Relaxed structures from a DFT study of randomly placed Sb atoms on Al sites in Al (Fm-3m); 12.0 per 100 lattice sites

They can include metastable forms, forms that only their symmetry keeps from distorting, and reference structures, such as a clean host or a free molecule. Many lattices were held, and may come from another functional. Learned potentials proposed many of the starting structures, and made any amorphous part.

A periodic cell (183 Al and 25 Sb atoms), relaxed in PBEsol with the lattice free:
208
Lattice="4.0569 -10.109 10.2442 4.251 -8.0157 -12.2995 15.0583 6.2882 -0.1145" pbc="T T T"
Al 10.607 -3.889 -10.379
Al 19.183 -3.791 -10.363
Al 6.287 -7.958 -10.341
Sb 8.574 -6.048 -10.321
Al 12.716 -5.981 -10.308
Al 15.073 -3.879 -10.233
Al 17.047 -1.825 -10.203
Sb 6.364 -10.024 -8.445
Al 19.069 -5.901 -8.312
Al 17.109 -3.874 -8.263
Al 19.076 -1.814 -8.271
Al 17.143 0.219 -8.334
Al 10.655 -10.001 -8.206
Al 12.823 -7.932 -8.232
Al 10.749 -5.963 -8.218
Al 15.065 -5.932 -8.179
Al 8.518 -3.899 -8.197
Sb 12.943 -3.918 -8.21
Al 15.127 -1.77 -8.221
Al 8.645 -8.032 -8.139
Al 6.392 -6.09 -8.064
Al 19.042 -7.916 -6.282
Al 8.71 -5.934 -6.307
Al 6.325 -3.87 -6.309
Al 10.695 -3.884 -6.279
Al 8.407 -1.831 -6.313
Al 10.624 -12.002 -6.184
Al 12.761 -9.941 -6.244
Al 10.754 -7.976 -6.244
Al 14.877 -7.954 -6.243
Al 12.845 -5.988 -6.185
Al 17.052 -5.9 -6.199
Al 15.147 -3.854 -6.164
Al 19.019 -3.857 -6.214
Al 13.121 -1.837 -6.182
Al 17.131 -1.747 -6.211
Al 15.109 0.214 -6.246
Sb 6.293 -12.136 -6.052
Al 8.69 -9.975 -6.1
Al 4.165 -6.06 -6.124
Sb 6.187 -8.19 -5.959
Al 8.655 -3.772 -4.451
Al 16.939 -7.93 -4.297
Al 10.798 -5.959 -4.32
Al 14.898 -5.927 -4.262
Al 12.98 -3.894 -4.291
Al 10.937 -1.987 -4.31
Al 6.174 -1.902 -4.303
Al 13.204 0.255 -4.266
Al 8.554 -12.011 -4.195
Al 12.714 -11.928 -4.222
Al 10.761 -9.934 -4.198
Al 14.8 -9.891 -4.184
Al 19.061 -9.786 -4.198
Al 8.815 -7.919 -4.156
Al 12.798 -7.934 -4.163
Al 19.125 -5.886 -4.2
Al 17.103 -3.798 -4.21
Al 15.067 -1.851 -4.179
Al 10.571 -13.991 -4.135
Al 16.861 -11.746 -4.125
Al 21.221 -7.847 -4.139
Sb 6.74 -5.847 -4.1
Al 4.231 -3.987 -4.126
Al 17.104 0.151 -4.103
Al 15.105 2.263 -4.142
Al 6.24 -10.145 -3.881
Al 4.037 -8.087 -3.949
Sb 8.348 -1.604 -2.513
Sb 10.988 0.266 -2.397
Al 10.311 -16.062 -2.155
Sb 17.126 -13.99 -2.195
Al 8.359 -13.878 -2.226
Al 12.718 -13.916 -2.194
Al 10.708 -11.945 -2.221
Al 14.684 -11.843 -2.195
Al 19.084 -11.759 -2.215
Al 16.991 -9.736 -2.2
Al 12.894 -5.928 -2.158
Sb 10.627 -4.084 -2.218
Al 19.237 -3.842 -2.151
Al 13.022 -1.844 -2.218
Al 13.114 2.212 -2.196
Al 15.162 4.245 -2.154
Al 12.69 -9.888 -2.131
Al 14.803 -7.955 -2.112
Al 19.163 -7.883 -2.106
Al 10.748 -7.82 -2.095
Al 4.115 -6.016 -2.081
Sb 17.005 -5.892 -2.127
Al 14.865 -3.856 -2.141
Al 4.042 -1.986 -2.052
Al 16.963 -1.916 -2.12
Al 15.046 0.173 -2.132
Al 8.532 1.933 -2.069
Al 6.145 -12.188 -1.977
Sb 8.53 -9.991 -2.044
Sb 21.48 -9.844 -1.967
Al 6.228 -7.955 -2.02
Al 2.094 -4.08 -2.043
Al 8.543 -6.114 -1.864
Al 6.056 -0.041 -1.894
Sb 6.212 -3.851 -1.8
Sb 10.318 -13.966 -0.087
Al 12.622 -11.932 -0.117
Al 14.565 -9.809 -0.059
Al 19.117 -9.84 -0.07
Al 12.849 -3.846 -0.079
Al 14.913 -1.822 -0.067
Al 0.149 -0.06 -0.062
Al 13.009 0.247 -0.088
Al 17.001 0.217 -0.143
Al 6.411 2.088 -0.126
Al 15.085 2.202 -0.124
Sb 12.866 4.188 -0.071
Al 8.183 -12.055 0.04
Sb 16.689 -11.64 -0.047
Al 6.261 -10.037 0.016
Al 10.629 -9.914 -0.039
Al 16.922 -7.965 -0.038
Al 12.643 -7.827 -0.04
Al 14.785 -5.875 -0.028
Al 19.184 -5.749 -0.042
Al 16.895 -3.839 0.017
Al 2.083 -2.087 0.036
Al 4.09 -0.1 -0.02
Al 8.367 0.1 0.024
Al 10.7 1.919 0.033
Sb 4.053 -8.066 0.083
Al 8.401 -7.96 0.13
Al 21.222 -7.763 0.052
Al 6.329 -6.032 0.121
Al 10.581 -5.956 0.103
Al 4.041 -4.073 0.116
Sb 10.662 -1.828 0.12
Al 8.364 -16.222 0.217
Al 8.451 -4.022 0.163
Al 6.38 -1.878 0.206
Al 14.504 -12.059 1.91
Al 12.595 -9.905 1.941
Al 14.856 -7.88 1.876
Al 19.079 -7.79 1.856
Al 16.985 -5.881 1.864
Al 12.711 -5.814 1.942
Al 14.929 0.228 1.924
Al 8.299 -14.102 2.048
Al 6.199 -11.97 2.028
Al 10.474 -11.91 1.954
Al 8.402 -10.019 1.96
Al 17.191 -9.797 2.038
Al 10.517 -7.955 2.045
Al 1.992 -4.151 2.006
Al 14.83 -3.821 1.962
Al 19.17 -3.835 2.008
Al 4.35 -1.979 2.009
Al 12.847 -1.795 2.006
Al 16.938 -1.759 1.971
Al 6.316 -8.037 2.109
Al 8.437 -5.987 2.11
Al 4.192 -5.943 2.12
Al 6.336 -4.006 2.079
Al 10.58 -3.978 2.085
Al 8.454 -1.972 2.13
Al 6.477 0.04 2.142
Al 12.784 2.073 2.05
Al 10.633 0.168 2.155
Al 12.721 -7.794 3.834
Al 14.942 -5.898 3.815
Al 17.019 -3.818 3.784
Sb 14.982 -10.044 3.878
Al 19.033 -5.817 3.915
Al 12.698 -3.836 3.933
Al 14.906 -1.726 3.908
Al 17.078 0.231 3.902
Al 8.351 -11.96 3.952
Al 6.279 -10.065 4.038
Al 10.473 -10 3.956
Al 8.339 -8.05 4.034
Al 4.14 -7.972 3.974
Al 17.136 -7.807 3.979
Al 10.492 -5.967 4.036
Al 10.612 -1.942 4.033
Al 12.764 0.084 4.044
Sb 6.175 -14.081 4.09
Al 6.352 -6.012 4.08
Al 4.35 -4.001 4.089
Al 8.441 -3.972 4.088
Al 12.688 -9.754 5.721
Al 14.956 -7.804 5.84
Sb 15.078 -3.762 5.947
Sb 19.137 -3.717 5.94
Al 12.652 -1.912 6.036
Al 17.077 -1.58 6.029
Al 8.166 -10.141 6.114
Al 6.363 -7.978 6.123
Al 4.315 -6.06 6.065
Al 8.363 -5.947 6.136
Al 17.079 -5.939 6.052
Al 10.503 -3.904 6.074
Al 6.198 -12.109 6.196
Sb 10.29 -8.169 6.235
Sb 12.648 -5.889 6.175
Al 14.969 -6.037 8.02
Al 4.164 -7.913 8.131
Al 17.044 -3.777 8.116
Al 6.197 -10.047 8.187
Al 10.452 -5.913 8.18
Al 8.193 -8.036 8.327

A periodic cell (183 Al and 25 Sb atoms), relaxed in PBEsol with the lattice free:
208
Lattice="4.0038 -8.125 -12.2581 -12.919 4.0962 -8.5072 8.424 12.2416 -3.9785" pbc="T T T"
Al -4.593 2.13 -22.663
Al -2.517 4.165 -22.696
Al -0.376 6.104 -22.623
Al -6.676 -1.762 -20.716
Al -2.61 2.109 -20.668
Al -0.517 4.126 -20.686
Al -4.574 4.167 -20.665
Al -4.622 0.101 -20.647
Al -2.504 6.135 -20.569
Al 1.619 6.165 -20.639
Al 5.836 6.062 -20.467
Al -0.348 8.216 -20.486
Al 1.537 4.127 -18.809
Sb -0.444 1.79 -18.685
Al -8.729 -1.852 -18.599
Al -2.766 -0.055 -18.579
Al -6.71 0.104 -18.635
Al -4.64 2.094 -18.625
Al -2.638 4.106 -18.641
Al -0.439 6.132 -18.616
Al -4.531 6.194 -18.607
Al -2.428 8.18 -18.564
Al -6.835 -4.018 -18.514
Al -4.786 -1.979 -18.523
Al 1.676 8.166 -18.489
Al -0.35 10.218 -18.508
Al 4.375 2.065 -18.421
Sb 3.843 5.963 -18.377
Al 6.246 4.149 -18.321
Al 1.474 -2.114 -16.8
Al -8.745 0.137 -16.654
Al -4.748 -4.086 -16.56
Al -6.627 2.035 -16.584
Sb 2.292 2.624 -16.617
Al -4.667 4.141 -16.578
Al -6.58 6.241 -16.588
Al -0.566 -4.092 -16.491
Al -2.729 -2.067 -16.519
Al -6.78 -1.987 -16.538
Al -0.708 -0.084 -16.543
Al -4.757 -0.024 -16.526
Al -2.802 1.976 -16.529
Al 1.556 6.056 -16.486
Al -2.636 6.218 -16.534
Al -0.421 8.106 -16.526
Al -4.545 8.237 -16.537
Al -2.367 10.135 -16.53
Al 1.67 10.162 -16.497
Sb -0.719 4.073 -16.411
Al 8.304 4.239 -16.355
Al 3.951 8.198 -16.401
Al 4.484 0.202 -16.29
Al 6.483 2.102 -16.282
Al 4.583 4.07 -16.175
Al 6.182 6.33 -16.213
Al 1.821 0.159 -15.437
Al -10.647 0.136 -14.666
Al 3.688 5.994 -14.553
Al 1.69 -4.025 -14.471
Al -4.69 -2.117 -14.503
Al -6.759 -0.015 -14.528
Al -2.73 -0.009 -14.542
Al -0.603 1.854 -14.506
Al -4.73 2.031 -14.49
Al -8.696 2.071 -14.535
Al -2.805 4.072 -14.474
Al -6.624 4.157 -14.538
Al -4.614 6.199 -14.518
Al -2.487 8.165 -14.48
Al -6.561 8.254 -14.531
Al -0.47 10.186 -14.457
Al -0.369 -5.933 -14.374
Al -2.504 -4.037 -14.446
Al -0.509 6.2 -14.406
Al 6.122 8.504 -14.443
Al -4.437 10.16 -14.44
Al -2.388 12.231 -14.446
Sb -0.298 -1.957 -14.298
Sb 3.859 -1.968 -14.345
Al 1.595 4.113 -14.331
Al 8.257 6.207 -14.265
Sb 1.815 8.11 -14.263
Al 8.375 2.002 -14.195
Al 4.481 2.066 -14.226
Al 6.492 4.04 -14.228
Al 6.334 0.032 -14.138
Sb 10.482 4.17 -14.109
Sb 1.953 1.449 -13.005
Al -0.691 4.045 -12.665
Al -4.731 -0.025 -12.574
Al -10.732 2.171 -12.58
Al -8.669 4.147 -12.605
Al -2.605 -1.907 -12.488
Al -8.807 -0.014 -12.522
Al -6.759 2.035 -12.513
Al -2.605 1.975 -12.546
Al -4.718 4.101 -12.497
Al -2.632 6.113 -12.503
Sb 5.601 6.136 -12.491
Al -6.646 6.214 -12.524
Al 4.247 8.681 -12.453
Al 1.807 -5.894 -12.365
Al 3.712 3.978 -12.351
Al -4.548 8.184 -12.446
Al -0.535 8.158 -12.368
Al -6.533 10.186 -12.378
Al -2.471 10.198 -12.398
Al 1.661 10.308 -12.38
Al -0.412 12.172 -12.371
Al -4.422 12.269 -12.373
Al -2.354 14.145 -12.356
Al -0.525 0.074 -12.284
Al 4.075 -4.092 -12.239
Al -0.166 -3.965 -12.21
Al 1.957 -1.979 -12.169
Al 1.528 5.833 -12.231
Al 6.285 -1.958 -12.095
Al 4.327 0.031 -12.112
Al 6.296 2.133 -12.148
Al 8.349 4.106 -12.137
Sb 8.363 8.177 -12.144
Al 10.597 6.2 -11.997
Al -4.593 -1.902 -10.579
Al -10.61 4.116 -10.639
Sb 2.24 8.071 -10.59
Al -6.82 -0.118 -10.495
Al -8.748 1.94 -10.513
Sb -0.089 2.283 -10.491
Al -6.744 4.112 -10.53
Al -2.625 4.093 -10.488
Al -4.665 6.066 -10.496
Al -8.671 6.245 -10.513
Al -6.597 8.194 -10.412
Al -2.599 8.151 -10.408
Al -0.334 10.083 -10.364
Al -4.524 10.205 -10.381
Al 2.076 -4.07 -10.258
Al 4.114 -2.087 -10.293
Al -0.113 -1.853 -10.331
Al -2.395 -0.12 -10.305
Al 2.047 0.102 -10.329
Sb -4.589 1.907 -10.315
Al 4.187 2.176 -10.253
Al -2.364 12.163 -10.327
Al 6.37 0.099 -10.162
Al 8.405 5.966 -10.156
Sb -0.532 6.116 -10.165
Al 6.109 8.125 -10.234
Al 4.073 10.324 -10.177
Al 1.749 12.065 -10.24
Al -0.266 14.074 -10.178
Al 2.151 4.102 -10.051
Al 6.322 4.062 -10.139
Al 4.193 5.965 -10.041
Sb -12.643 4.319 -8.682
Al -2.134 2.093 -8.482
Al -4.642 8.014 -8.476
Al -2.32 10.105 -8.46
Al -4.486 -0.323 -8.362
Al -4.797 4.142 -8.395
Al -6.715 6.166 -8.405
Al 2.044 -1.99 -8.268
Al 0.041 0.111 -8.309
Al -6.79 1.83 -8.344
Sb -8.78 4.016 -8.327
Al -2.78 5.998 -8.346
Sb 8.582 8.129 -8.264
Al 0.443 8.213 -8.308
Sb 6.296 10.452 -8.336
Al -0.224 11.973 -8.251
Al -2.054 -1.9 -8.215
Sb 4.181 -0.01 -8.199
Al 6.291 6.055 -8.188
Al 4.208 8.166 -8.202
Al 4.279 4.025 -8.076
Al 2.231 10.32 -8.121
Al 4.103 12.398 -8.066
Al 2.133 2.106 -8.035
Al 2.31 6.144 -8.022
Sb 0.005 4.162 -7.729
Sb -1.71 7.945 -6.572
Al -2.242 0.146 -6.453
Sb -4.545 1.929 -6.416
Al -2.569 4.011 -6.385
Al -4.73 6.062 -6.291
Al 0.129 -1.74 -6.239
Al -6.71 4.064 -6.218
Al -0.188 1.848 -6.109
Al 2.416 8.231 -6.085
Al 4.276 10.336 -6.083
Al 2.122 0.116 -6.042
Al 4.291 2.128 -6.023
Al 2.366 4.204 -6.006
Al 4.309 6.095 -6.042
Sb 6.31 8.142 -5.972
Al 8.58 10.231 -5.972
Al 6.277 12.393 -6.042
Al 0.421 6.276 -5.894
Al -0.467 4.174 -4.393
Al -2.259 2.051 -4.196
Al 0.041 0.042 -3.962
Sb 1.885 2.334 -3.954
Al 4.364 4.177 -3.972
Al 2.333 6.161 -3.953
Al 6.396 10.27 -3.994
Al 4.302 8.134 -3.909
Al -0.276 2.297 -2.132
Al 2.223 4.277 -1.864

A periodic cell (183 Al and 25 Sb atoms), relaxed in PBEsol with the lattice free:
208
Lattice="-0.0011 8.2647 12.3771 -0.0016 -12.3968 8.2513 16.6379 0.0007 -0.002" pbc="T T T"
Al 4.262 -0.038 0.071
Al 4.304 -2.078 2.034
Al 16.598 -1.773 1.97
Sb 8.389 -1.96 2.117
Sb 12.464 -1.884 2.053
Al 2.11 0.003 2.067
Al 6.261 0.041 2.065
Al 14.566 0.132 2.078
Al 10.404 0.214 2.072
Sb 0.033 -3.911 3.77
Al 2.292 -2.057 3.979
Al 6.331 -6.114 4.131
Al 4.216 -4.132 4.051
Al 4.262 -0.018 4.091
Al 0.01 0.081 4.103
Al 14.484 2.091 4.104
Al 12.609 -4.125 4.184
Al 6.193 -2.054 4.164
Al 14.53 -1.938 4.163
Al 8.34 0.148 4.162
Al 12.41 0.168 4.216
Al 2.093 1.998 4.174
Al 6.286 2.021 4.166
Al 10.373 2.117 4.169
Al 10.399 -6.332 4.287
Al 8.306 -4.149 4.263
Al 10.439 -1.994 4.284
Al 10.508 -4.147 6.043
Al 2.245 -0.083 5.978
Al 2.05 -8.423 6.141
Al 8.311 -6.326 6.123
Al 6.142 -4.089 6.08
Al 12.506 -2.047 6.134
Al 8.288 -1.928 6.064
Al 10.321 0.078 6.135
Al 14.503 0.121 6.103
Al 4.273 1.997 6.087
Al 16.491 2.075 6.105
Al 1.956 4.029 6.109
Al 10.367 -8.36 6.198
Al 14.395 -8.439 6.163
Al 6.354 -8.341 6.242
Al 12.441 -6.234 6.242
Al 4.153 -6.065 6.18
Al 2.346 -3.974 6.165
Al 4.256 -1.985 6.204
Al 6.301 0.03 6.157
Al 8.333 2.08 6.231
Al 12.422 2.207 6.166
Al 6.346 4.111 6.165
Al 10.33 4.124 6.243
Sb 0.22 -5.909 6.273
Al 14.44 -4.077 6.322
Sb 0.07 -1.937 6.341
Al 4.146 -8.256 7.951
Sb 8.305 -4.089 8.01
Al 10.396 -6.276 8.085
Al 6.163 -6.214 8.111
Sb 2.003 1.785 8.095
Al 8.323 -12.332 8.207
Al 2.152 -10.464 8.218
Al 6.266 -10.429 8.169
Al 10.379 -10.36 8.213
Al 14.398 -10.447 8.235
Sb 16.489 -8.385 8.189
Al 8.366 -8.332 8.194
Al 12.438 -8.349 8.213
Al 14.436 -6.207 8.199
Al 12.322 -4.054 8.174
Al 4.281 -4.045 8.211
Al 6.279 -1.95 8.2
Al 10.317 -2.005 8.196
Al 8.336 0.031 8.204
Al 4.329 0.056 8.206
Sb 12.411 0.068 8.172
Al 6.332 2.046 8.225
Al 14.501 2.206 8.207
Al 16.563 4.163 8.173
Al 16.561 -12.279 8.255
Al 2.291 -6.096 8.285
Al 2.197 -1.992 8.285
Al 16.355 0.061 8.341
Al 10.304 2.172 8.268
Sb 4.202 4.174 8.257
Al 8.271 4.152 8.282
Al 12.398 4.152 8.28
Al 16.598 -4.064 8.438
Al 14.482 -2.147 8.378
Sb 6.057 -8.378 10.227
Al 2.048 -4.157 10.223
Al 14.491 -4.229 10.24
Al 12.379 -2.106 10.24
Al 8.309 -10.358 10.303
Al 12.461 -10.32 10.304
Al 10.366 -8.468 10.291
Sb 2.309 -8.337 10.265
Sb 12.321 -6.21 10.328
Al 16.505 -6.191 10.287
Al 4.305 -5.959 10.329
Al 10.326 -4.018 10.304
Al 0.089 -1.969 10.265
Al 8.232 -1.987 10.31
Al 14.464 0.049 10.324
Al 6.353 0.122 10.296
Al 10.294 0.053 10.26
Al 8.327 2.102 10.285
Al 12.456 2.153 10.327
Al 6.339 4.125 10.341
Al 10.364 4.116 10.329
Al 14.416 4.204 10.313
Al 16.528 6.087 10.294
Al 8.302 6.195 10.348
Al 4.177 -10.533 10.351
Al 16.627 -10.371 10.369
Al 14.469 -8.32 10.367
Sb 8.416 -6.236 10.438
Al 6.306 -4.07 10.358
Al 2.07 0.01 10.447
Al 4.258 2.041 10.359
Al 2.138 4.321 10.434
Al 4.314 6.217 10.403
Al 12.439 6.153 10.379
Sb 4.182 -1.95 10.47
Sb 16.582 2.296 10.505
Al 10.371 6.212 12.244
Al 16.524 -8.311 12.348
Sb 14.442 -2.182 12.305
Al 16.58 -0.05 12.328
Al 12.414 0.106 12.294
Al 10.36 1.981 12.271
Al 2.268 2.144 12.324
Al 8.327 4.109 12.312
Al 12.466 4.081 12.291
Al 4.295 4.175 12.324
Al 14.598 6.226 12.327
Al 12.415 -8.304 12.412
Al 14.528 -6.241 12.411
Al 16.5 -4.21 12.35
Al 1.931 -2.394 12.382
Al 4.416 0.145 12.434
Al 8.26 0.099 12.375
Al 14.47 2.027 12.442
Al 6.331 2.147 12.354
Al 6.293 6.195 12.357
Al 8.337 -8.341 12.478
Al 6.196 -6.177 12.528
Sb 2.047 -6.103 12.508
Al 4.278 -4.093 12.499
Al 8.253 -4.133 12.503
Al 6.371 -2.042 12.498
Sb 10.354 -2.009 12.47
Al 0.048 4.335 12.545
Al 2.164 6.178 12.536
Al 4.204 -8.284 12.595
Al 10.351 -6.21 12.617
Al 12.373 -4.238 12.571
Sb 2.151 -0.193 14.181
Al 0.067 2.059 14.25
Al 2.295 4.069 14.309
Al 14.441 4.099 14.269
Al 14.5 -8.271 14.403
Al 4.309 -2.168 14.45
Al 14.616 -0.101 14.358
Al 6.325 0 14.436
Al 12.482 1.888 14.392
Al 4.347 2.172 14.375
Al 6.317 4.136 14.427
Al 12.451 -6.326 14.454
Al 8.276 -6.229 14.506
Al 16.491 -6.246 14.453
Al 4.248 -6.094 14.53
Al 6.316 -4.152 14.524
Al 14.533 -4.249 14.462
Al 16.608 -2.241 14.494
Al 12.435 -1.993 14.525
Al 10.308 0.099 14.515
Al 8.243 2.032 14.467
Sb 10.447 3.871 14.495
Al 10.29 -4.204 14.551
Al 2.115 -4.122 14.605
Al 8.259 -2.064 14.552
Al 1.949 -6.309 16.37
Al 0.103 -0.089 16.448
Al 2.132 2.071 16.368
Al 10.296 -6.299 16.549
Al 14.529 -6.313 16.505
Al 6.324 -6.156 16.55
Al 16.492 -4.239 16.461
Al 4.28 -4.12 16.513
Al 2.091 -2.181 16.54
Al 10.265 -2.05 16.502
Al 14.564 -2.048 16.451
Al 12.329 -0.117 16.532
Al 8.274 -0.015 16.505
Sb 14.509 1.862 16.481
Al 8.334 -4.173 16.565
Sb 12.448 -4.155 16.566
Al 6.335 -2.159 16.566
Sb 4.29 0.053 16.588
Al 16.538 -2.151 18.438
Sb 2.048 -4.346 18.542
Al 6.281 -4.168 18.585
Al 14.592 -4.185 18.614
Al 10.297 -4.144 18.601
Al 4.236 -2.174 18.612
Al 8.324 -2.092 18.567
Al 12.392 -2.064 18.594
Al 12.414 -4.088 20.511
